Simulation summary

[PET-MAD-S 1.6 (machine-learned potential)] LaPt₅Sb [#2], neutral antimony-on-platinum antisite defect (site 1 of 5), 42-atom simulation cell, with respect to the elemental phases: formation energy = 0.0 eV
[GGA-PBEsol] AlB₄Mn₃ [#47], neutral aluminum-on-boron antisite defect (3-fold site), 32-atom simulation cell, with respect to the elemental phases: formation energy = 4.4 eV
[HSE06+D3(BJ)] Hf₃Se₅Sn₂Te₅ [#1], neutral selenium vacancy (site 2 of 5), 30-atom simulation cell, with respect to the elemental phases (remark: doubtful: it includes the strain energy of another functional's geometry): formation energy = 1.1 eV
[r2SCAN+SOC] Mo₂Nb₂P₇Ta₃ [#156], neutral phosphorus vacancy (site 6 of 7), 42-atom simulation cell, with respect to the elemental phases (remark: doubtful: it includes the strain energy of another functional's geometry): formation energy = 4.4 eV
[LDA] CoIrO₆Pb [#149], neutral lead interstitial, 27-atom simulation cell, with respect to the elemental phases (remark: doubtful: it includes the strain energy of another functional's geometry): formation energy = 0.2 eV
[GGA-PBEsol] Tl2TcCl6 [Fm-3m], neutral Tc-on-Tl antisite, 36-atom cell, from the pure elements (remark: doubtful: the cell's symmetry or starting geometry may have kept it from a lower structure): formation energy = 6.8 eV
[LDA] BIr₂LaZn₂ [#123], neutral lanthanum vacancy, 24-atom simulation cell, with respect to the elemental phases (remark: doubtful: it includes the strain energy of another functional's geometry): formation energy = 4.1 eV
[GGA-PBEsol] BiCuPd₁₄ [#38], neutral palladium vacancy (site 3 of 7), 32-atom simulation cell, with respect to the elemental phases: formation energy = 1.2 eV
[vdW-DF-cx] HfAuAl [P31m], neutral He interstitial, 27-atom cell, from the pure elements (remark: doubtful: it includes the strain energy of another functional's geometry): formation energy = 2.7 eV
[GGA-PBEsol] GeSi₆Sn [#38], neutral germanium vacancy, 64-atom simulation cell, with respect to the elemental phases (remark: doubtful): formation energy = 3.0 eV
[GGA-PBEsol] sodium orthothioborate [#15], neutral interstitial fluorine, 28-atom simulation cell, with respect to the elemental phases: formation energy = -1.8 eV
[PET-OMat-S (machine-learned potential)] Co₂Fe₅Ni [#6], neutral iron vacancy (next to 6 Fe and 2 Ni), 32-atom simulation cell, with respect to the elemental phases: formation energy = 1.6 eV
[GGA-PBEsol] Ga₂MgNb [#123], neutral niobium vacancy, 32-atom simulation cell, with respect to the elemental phases: formation energy = -0.3 eV
[HSE06] Ag₂AuIn₂Pd₂ [#12], neutral palladium-on-gold antisite defect, 28-atom simulation cell, with respect to the elemental phases (remark: doubtful: it includes the strain energy of another functional's geometry): formation energy = -0.6 eV
[r²SCAN] NbCoP [P31m], neutral Nb vacancy, 27-atom cell, from the pure elements: formation energy = 1.5 eV
[GGA-PBEsol] NbPd6Zn [P4/mmm], neutral Pd vacancy (next to 4 Nb and 8 Pd), 32-atom cell, from the pure elements: formation energy = 2.1 eV
[r²SCAN] PdSb₂U [#129], neutral palladium-on-antimony antisite defect (4-fold site), 32-atom simulation cell, with respect to the elemental phases (remark: doubtful: it includes the strain energy of another functional's geometry): formation energy = -0.7 eV
[PET-OMAD-S (machine-learned potential)] Mo₂Nb₃ [#139], neutral molybdenum vacancy, Mo-rich limit, 25-atom supercell: formation energy = 2.7 eV
[r2SCAN+SOC] Be₁₂Mo [#139], neutral beryllium vacancy (14-fold site), Mo-rich limit, 52-atom supercell (remark: doubtful: it includes the strain energy of another functional's geometry): formation energy = 1.4 eV
[r²SCAN] Ge₃La₃Pd [#44], neutral lanthanum vacancy (next to 5 Ge and 2 Pd), 35-atom simulation cell, with respect to the elemental phases: formation energy = 3.2 eV
[MACE-MPA-0 (machine-learned potential)] N₂Ti₄Zr [#166], neutral zirconium vacancy, 28-atom simulation cell, with respect to the elemental phases (remark: doubtful: the cell, or its vacuum, may be too small for this result): formation energy = 1.7 eV
[r2SCAN+SOC] Bi₅Sr₈Zn [#82], neutral interstitial hydrogen, 28-atom simulation cell, with respect to the elemental phases (remark: doubtful: it includes the strain energy of another functional's geometry): formation energy = -0.7 eV
[r²SCAN] cubic antiperovskite CFe₃Zn, neutral carbon vacancy, 35-atom simulation cell, with respect to the elemental phases: formation energy = -0.7 eV
[GGA-PBEsol] Hf6VSb2 [P31m], neutral C interstitial, 27-atom cell, from the pure elements: formation energy = -0.8 eV